Simulation summary

When Hf5SiN8 (F-43m) is calculated with PET-OMAD-S (machine-learned potential) (remark: without LO-TO splitting), the maximum zone-center phonon frequency (no LO-TO splitting) is 828 1/cm. When rutile SnO2 (P42/mnm) (+1.5% biaxial strain in the (001) plane) is calculated with DFT (LDA) (remark: without LO-TO splitting), the maximum zone-center phonon frequency (no LO-TO splitting) is 731 1/cm. In experiments on unstrained SnO2 (rutile, P42/mnm), the highest zone-centre phonon is 777 cm⁻¹ (single crystal, B2g mode). When NbRu (P4/mmm, No. 123) (uniaxial strain ε = -1% along [110]) is calculated with DFT-PBEsol (remark: without LO-TO splitting), the maximum zone-center phonon frequency (no LO-TO splitting) is 165 1/cm. We ran DFT-r2SCAN on BaB6 (Pm-3m, No. 221) (remark: without LO-TO splitting) and found that its maximum zone-center phonon frequency (no LO-TO splitting) is 1108 1/cm. When TiMoAl (P3m1) is calculated with PET-OMat-S (machine-learned potential) (remark: without LO-TO splitting), the maximum zone-center phonon frequency (no LO-TO splitting) is 309 1/cm. When CsCl-type TiZn ((001) in-plane biaxial strain of -0.8%) is calculated with PET-MAD-S 1.6 (machine-learned potential) (remark: without LO-TO splitting), the maximum zone-center phonon frequency (no LO-TO splitting) is 227 1/cm. When hcp Co (P63/mmc) (+3.6% biaxial strain in the (0001) plane) is calculated with DFT-r2SCAN (remark: doubtful: the result may have an error that comes from the set-up or the analysis; without LO-TO splitting), the maximum zone-center phonon frequency (no LO-TO splitting) is 119 1/cm. We ran GFN1-xTB (tight binding) on SnSi5C6 (P3m1, No. 156) (remark: without LO-TO splitting) and found that its maximum zone-center phonon frequency (no LO-TO splitting) is 866 1/cm.